Calculated properties

orthorhombic AlTaTi2 [Cmcm, No. 63]; r²SCAN; mean Bader charge (Ti): 0.88 e; mean Bader charge (Ta): -0.96 e; mean Bader charge (Al): -0.81 e
rock-salt thallium iodide; r²SCAN+rVV10; mean Bader charge (Tl): 0.59 e; mean Bader charge (I): -0.59 e
tetragonal Sr2Ra2Sb2O [I4/mmm, No. 139]; r²SCAN+rVV10; mean Bader charge (Ra): 1.33 e; mean Bader charge (Sr): 1.41 e; mean Bader charge (Sb): -1.97 e; mean Bader charge (O): -1.54 e
tetragonal Rh4Cr3Mo [I4/mmm, No. 139]; r²SCAN; mean Bader charge (Mo): 0.70 e; mean Bader charge (Cr): 0.80 e; mean Bader charge (Rh): -0.77 e
tetragonal Cu2YGe2 [I4/mmm, No. 139]; r²SCAN; mean Bader charge (Y): 1.71 e; mean Bader charge (Cu): -0.16 e; mean Bader charge (Ge): -0.69 e
W4BeB3 [Pmm2]; r²SCAN; mean Bader charge (W): 0.49 e; mean Bader charge (Be): 1.46 e; mean Bader charge (B): -1.14 e
CaGe2VO7 [C2]; r²SCAN+U; mean Bader charge (Ca): 1.63 e; mean Bader charge (Ge): 2.49 e; mean Bader charge (V): 2.29 e; mean Bader charge (O): -1.27 e
Mo15N16 [Cm]; r²SCAN; mean Bader charge (Mo): 1.54 e; mean Bader charge (N): -1.44 e
rhombohedral Al2Pt4MgY [R-3m, No. 166]; r²SCAN; mean Bader charge (Y): 1.87 e; mean Bader charge (Mg): 1.63 e; mean Bader charge (Pt): -1.89 e; mean Bader charge (Al): 2.03 e
filled skutterudite Fe4SmP12; r²SCAN; mean Bader charge (Sm): 1.73 e; mean Bader charge (Fe): 0.27 e; mean Bader charge (P): -0.24 e
hexagonal SnNi6Ge [P-6m2, No. 187]; r²SCAN; mean Bader charge (Ni): -0.12 e; mean Bader charge (Sn): 0.57 e; mean Bader charge (Ge): 0.15 e
orthorhombic TaTiO4 [Cmmm, No. 65]; r²SCAN+U; mean Bader charge (Ti): 2.12 e; mean Bader charge (Ta): 3.03 e; mean Bader charge (O): -1.29 e
trigonal PdTl2As2Se6 [P-3, No. 147]; r²SCAN+rVV10; mean Bader charge (Tl): 0.59 e; mean Bader charge (Pd): 0.34 e; mean Bader charge (As): 0.48 e; mean Bader charge (Se): -0.41 e
tetragonal Ag2AcGe2 [I4/mmm, No. 139]; r²SCAN; mean Bader charge (Ac): 1.73 e; mean Bader charge (Ag): -0.29 e; mean Bader charge (Ge): -0.58 e
TaNiAu [C2/m]; r²SCAN; mean Bader charge (Ta): 1.29 e; mean Bader charge (Ni): -0.50 e; mean Bader charge (Au): -0.79 e
trigonal InCoNaF6 [P-31c, No. 163]; r²SCAN+U; mean Bader charge (Na): 0.92 e; mean Bader charge (Co): 1.54 e; mean Bader charge (In): 2.19 e; mean Bader charge (F): -0.77 e
Y4Bi2SbAs [P2/m]; r²SCAN+rVV10; mean Bader charge (Y): 1.74 e; mean Bader charge (Bi): -1.65 e; mean Bader charge (Sb): -1.77 e; mean Bader charge (As): -1.88 e
orthorhombic GaCa2Si [Amm2, No. 38]; r²SCAN; mean Bader charge (Ca): 1.36 e; mean Bader charge (Ga): -1.15 e; mean Bader charge (Si): -1.57 e
gamma-Ni3Mo; r²SCAN; mean Bader charge (Mo): 0.79 e; mean Bader charge (Ni): -0.26 e
monoclinic Hf3In2Se6 [C2/m, No. 12]; r²SCAN+rVV10; mean Bader charge (In): 0.69 e; mean Bader charge (Hf): 1.91 e; mean Bader charge (Se): -1.18 e
orthorhombic SrH4S3 [Pmc21, No. 26]; r²SCAN+rVV10; mean Bader charge (Sr): 1.57 e; mean Bader charge (H): 0.04 e; mean Bader charge (S): -0.57 e
VNi15Al4 [P4/mmm]; r²SCAN; mean Bader charge (V): 1.17 e; mean Bader charge (Ni): -0.62 e; mean Bader charge (Al): 2.04 e
trigonal Mg2SrN2 [P-3m1, No. 164]; r²SCAN; mean Bader charge (Sr): 1.39 e; mean Bader charge (Mg): 1.64 e; mean Bader charge (N): -2.34 e
TiV6Al2 [C2/m]; r²SCAN; mean Bader charge (Ti): 0.91 e; mean Bader charge (V): -0.01 e; mean Bader charge (Al): -0.42 e